Calculated properties

We ran r2SCAN+rVV10 on non-polar orthorhombic (Pbcn) HfO2 with Y on 12.5% of the cation sites, Ge on 6.25% of the cation sites and compensating vacancies on 3.12% of the O sites (stress-free, one quasi-random Hf26Y4Ge2O62 cell) (remark: not checked against measurements) and found that its E − E_Pca2_1 is 113.0 meV per formula unit. When antipolar orthorhombic (Pbca) HfO2 with Lu on 6.25% of the cation sites and Nb on 6.25% of the cation sites (stress-free, one quasi-random Hf28Lu2Nb2O64 cell) is calculated with r²SCAN (remark: not checked against measurements), the E − E_Pca2_1 is -14.2 meV per formula unit. When ZrO$_2$ with the monoclinic P21/c structure and 3.12% cationic substitution by Sn (σ = 0, single SQS configuration, Zr$_{31}$SnO$_{64}$) is calculated with r²SCAN (remark: not checked against measurements), the E − E_Pca2_1 is -48.0 meV per formula unit. When tetragonal (P42/nmc) HfO2 with Y on 6.25% of the cation sites, Ce on 3.12% of the cation sites and compensating vacancies on 1.56% of the O sites (stress-free, one quasi-random Hf29Y2CeO63 cell) is calculated with r2SCAN+rVV10 (remark: this method missed its lab check), the E − E_Pca2_1 is 35.2 meV per formula unit. We ran r²SCAN on P42/nmc-phase HfO$_2$ whose cation sites are 12.5% Y and whose anion sites are 6.25% F (σ = 0, single SQS configuration, Hf$_{28}$Y$_4$O$_{60}$F$_4$) (remark: the same calculation in r2SCAN+rVV10 missed its lab check; the tetragonal cell is distorted, and is tetragonal only on average) and found that its E − E_Pca2_1 is 35.6 meV per formula unit. When Ca-doped tetragonal (P42/nmc) HfO$_2$ with Ca on 6.25% of cation sites and compensating vacancies on 3.12% of O sites (σ = 0, single SQS configuration, Hf$_{30}$Ca$_2$O$_{62}$) is calculated with HSE06 on r2SCAN+rVV10 geometries (remark: the same calculation in r2SCAN+rVV10 missed its lab check; the tetragonal cell is distorted, and is tetragonal only on average), the E − E_Pca2_1 is -11.3 meV per formula unit. When t-phase (P42/nmc) HfO$_2$ with an uncompensated O-vacancy concentration of 1.56% of O sites (variable-cell relaxation to zero stress, Hf$_{32}$O$_{63}$ supercell) is calculated with r2SCAN+rVV10 (remark: this method missed its lab check), the E − E_Pca2_1 is 77.7 meV per formula unit. We ran r2SCAN+rVV10 on antipolar orthorhombic Pbca Hf$_{0.5}$Zr$_{0.5}$O$_2$ with cation fractions of 6.25% calcium and 12.5% niobium (σ = 0, single SQS configuration, Hf$_{13}$Zr$_{13}$Nb$_4$Ca$_2$O$_{64}$) (remark: not checked against measurements) and found that its E − E_Pca2_1 is -15.3 meV per formula unit. When antipolar orthorhombic (Pbca) HfO2 with Zr on 25% of the cation sites, with the dopants filling adjacent cation planes in turn, normal to the polar phase's a axis (variable-cell relaxation to zero stress, Hf$_{24}$Zr$_8$O$_{64}$ supercell) is calculated with r²SCAN (remark: not checked against measurements), the E − E_Pca2_1 is -14.6 meV per formula unit. When P21/c HfO$_2$ co-doped with 12.5% Nb on the cation sublattice and 6.25% N on the anion sublattice (σ = 0, single SQS configuration, Hf$_{28}$Nb$_4$O$_{60}$N$_4$) is calculated with r²SCAN (remark: not checked against measurements), the E − E_Pca2_1 is -72.4 meV per formula unit. We ran GGA-PBEsol on antipolar orthorhombic Pbca Hf$_{0.5}$Zr$_{0.5}$O$_2$ with cation fractions of 12.5% gallium and 12.5% niobium (σ = 0, single SQS configuration, Hf$_{12}$Zr$_{12}$Ga$_4$Nb$_4$O$_{64}$) (remark: not checked against measurements) and found that its E − E_Pca2_1 is 14.3 meV per formula unit. When antipolar Pbca ZrO$_2$ co-doped with 6.25% La and 3.12% Ge on the cation sublattice and charge-compensated by 1.56% vacancies on the O sublattice (σ = 0, single SQS configuration, Zr$_{29}$La$_2$GeO$_{63}$) is calculated with r2SCAN+rVV10 (remark: not checked against measurements), the E − E_Pca2_1 is -9.9 meV per formula unit. We ran r²SCAN on antipolar orthorhombic Pbca HfO$_2$ with cation fractions of 6.25% calcium and 6.25% molybdenum (σ = 0, single SQS configuration, Hf$_{28}$Ca$_2$Mo$_2$O$_{64}$) (remark: not checked against measurements) and found that its E − E_Pca2_1 is -10.7 meV per formula unit. When m-ZrO$_2$ (space group P21/c) with substitutional La at 12.5% and Ti at 6.25% of cation sites plus charge-compensating vacancies at 3.12% of O sites (σ = 0, single SQS configuration, Zr$_{26}$La$_4$Ti$_2$O$_{62}$) is calculated with HSE06 on r2SCAN+rVV10 geometries (remark: not checked against measurements; the polar phase is strongly distorted), the E − E_Pca2_1 is -21.8 meV per formula unit. When monoclinic (P21/c) ZrO2 with Y on 3.12% of the cation sites, Sc on 3.12% of the cation sites and compensating vacancies on 1.56% of the O sites (stress-free, one quasi-random Zr30YScO63 cell) is calculated with HSE06 on r2SCAN+rVV10 geometries (remark: not checked against measurements), the E − E_Pca2_1 is -58.4 meV per formula unit. We ran r2SCAN+rVV10 on antipolar orthorhombic (Pbca) ZrO2 with Nd on 6.25% of the cation sites and compensating vacancies on 1.56% of the O sites (stress-free, one quasi-random Zr30Nd2O63 cell) (remark: not checked against measurements) and found that its E − E_Pca2_1 is -7.3 meV per formula unit. We ran DFT-LDA on antipolar orthorhombic HfO$_2$ (Pbca) with 6.25% of the cations replaced by Nb and 3.12% of the anions by N (σ = 0, single SQS configuration, Hf$_{30}$Nb$_2$O$_{62}$N$_2$) (remark: not checked against measurements) and found that its E − E_Pca2_1 is -16.7 meV per formula unit. When monoclinic (P21/c) HfO2 with Fe on 18.8% of the cation sites and compensating vacancies on 4.69% of the O sites (stress-free, one quasi-random Hf26Fe6O61 cell) is calculated with r²SCAN (remark: not checked against measurements), the E − E_Pca2_1 is -70.1 meV per formula unit. We ran r2SCAN+rVV10 on Er:HfO$_2$ in the non-polar Pbcn phase, with Er on 6.25% of cation sites and compensating V_O on 1.56% of O sites (σ = 0, single SQS configuration, Hf$_{30}$Er$_2$O$_{63}$) (remark: not checked against measurements) and found that its E − E_Pca2_1 is 91.3 meV per formula unit. When tetragonal (P42/nmc) Hf0.5Zr0.5O2 with Gd on 12.5% of the cation sites, Ce on 6.25% of the cation sites and compensating vacancies on 3.12% of the O sites (stress-free, one quasi-random Hf13Zr13Gd4Ce2O62 cell) is calculated with r²SCAN (remark: the same calculation in r2SCAN+rVV10 missed its lab check; the polar phase is strongly distorted; a more distorted form of the stress-free polar phase is lower; the tetragonal cell is distorted, and is tetragonal only on average; nearer to cubic than to tetragonal), the E − E_Pca2_1 is -34.7 meV per formula unit. We ran r²SCAN on non-polar orthorhombic HfO$_2$ (space group Pbcn) co-doped with 6.25 cat.% Sc and 6.25 cat.% Ta (σ = 0, single SQS configuration, Hf$_{28}$Sc$_2$Ta$_2$O$_{64}$) (remark: not checked against measurements) and found that its E − E_Pca2_1 is 8.8 meV per formula unit. When vacancy-compensated Mg-doped Hf$_{0.5}$Zr$_{0.5}$O$_2$ (monoclinic, P21/c) with 3.12% Mg on cation sites and 1.56% vacancies on O sites (σ = 0, single SQS configuration, Zr$_{16}$Hf$_{15}$MgO$_{63}$) is calculated with GGA-PBEsol (remark: not checked against measurements), the E − E_Pca2_1 is -54.6 meV per formula unit. When tetragonal (P42/nmc) Hf$_{0.5}$Zr$_{0.5}$O$_2$ co-doped with 12.5 at.% Gd and 12.5 at.% Ta (cation basis) (σ = 0, single SQS configuration, Hf$_{12}$Zr$_{12}$Gd$_4$Ta$_4$O$_{64}$) is calculated with r²SCAN (remark: the same calculation in r2SCAN+rVV10 missed its lab check), the E − E_Pca2_1 is -5.0 meV per formula unit. When antipolar orthorhombic (Pbca) ZrO2 with Al on 6.25% of the cation sites, Y on 6.25% of the cation sites and compensating vacancies on 3.12% of the O sites (stress-free, one quasi-random Zr28Al2Y2O62 cell) is calculated with r2SCAN+rVV10 (remark: not checked against measurements; a more distorted form of the stress-free polar phase is lower), the E − E_Pca2_1 is -19.4 meV per formula unit. We ran r²SCAN on P21/c ZrO$_2$ co-doped with 3.12% Sc on the cation sublattice and 1.56% F on the anion sublattice (σ = 0, single SQS configuration, Zr$_{31}$ScO$_{63}$F) (remark: not checked against measurements) and found that its E − E_Pca2_1 is -49.1 meV per formula unit. When non-polar orthorhombic (Pbcn) HfO2 with Si on 6.25% of the cation sites (stress-free, one quasi-random Hf30Si2O64 cell) is calculated with r²SCAN (remark: not checked against measurements), the E − E_Pca2_1 is -7.1 meV per formula unit. When antipolar orthorhombic (Pbca) HfO2 with Ga on 18.8% of the cation sites and compensating vacancies on 4.69% of the O sites (stress-free, one quasi-random Hf26Ga6O61 cell) is calculated with DFT-LDA (remark: not checked against measurements), the E − E_Pca2_1 is -12.3 meV per formula unit. When antipolar orthorhombic (Pbca) ZrO2 with Zn on 3.12% of the cation sites and compensating vacancies on 1.56% of the O sites (stress-free, one quasi-random Zr31ZnO63 cell) is calculated with GGA-PBEsol (remark: not checked against measurements), the E − E_Pca2_1 is -6.6 meV per formula unit. We ran DFT-LDA on tetragonal (P42/nmc) HfO$_2$ co-doped with 12.5 at.% Gd and 12.5 at.% Ta (cation basis) (σ = 0, single SQS configuration, Hf$_{24}$Gd$_4$Ta$_4$O$_{64}$) (remark: the same calculation in r2SCAN+rVV10 missed its lab check) and found that its E − E_Pca2_1 is 5.5 meV per formula unit. We ran r2SCAN+rVV10 on W:HfO$_2$, monoclinic P21/c, with W on 6.25% and compensating vacancies on 3.12% of the cation sites (σ = 0, single SQS configuration, Hf$_{29}$W$_2$O$_{64}$) (remark: not checked against measurements) and found that its E − E_Pca2_1 is -46.4 meV per formula unit. We ran r2SCAN+rVV10 on Pbca ZrO$_2$ with 6.25% Si cation-site substitution and 3.12% uncompensated O-site vacancies (σ = 0, single SQS configuration, Zr$_{30}$Si$_2$O$_{62}$) (remark: not checked against measurements) and found that its E − E_Pca2_1 is 21.4 meV per formula unit. We ran r2SCAN+rVV10 on HfO$_2$:Zr (antipolar Pbca, 75% of cation sites, adjacent cation planes ⊥ polar-phase b filled sequentially) (variable-cell relaxation to zero stress, Zr$_{24}$Hf$_8$O$_{64}$ supercell) (remark: not checked against measurements) and found that its E − E_Pca2_1 is -15.3 meV per formula unit.